Relaxed structures from a DFT study of the gas-phase insertion Ga(CH3)3 + GeH2 → Ga(GeH2CH3)(CH3)2

They can include metastable forms and fragments. Learned potentials proposed many of the starting structures.

A free molecule (3 C, 1 Ga, 1 Ge and 11 H atoms, singlet), relaxed in ωB97X-D3(BJ):
16
pbc="F F F"
Ga 0.164 0.858 0.184
C 1.934 0.385 0.914
H 2.663 1.203 0.808
H 1.825 0.183 1.995
H 2.349 -0.527 0.458
C -0.374 2.751 0.088
H 0.113 3.357 0.868
H -0.054 3.158 -0.888
H -1.464 2.888 0.155
C -0.477 -2.676 -0.579
H 0.393 -2.682 -1.252
H -1.18 -3.453 -0.912
H -0.128 -2.932 0.433
Ge -1.326 -0.907 -0.579
H -1.851 -0.624 -2.006
H -2.588 -0.981 0.314
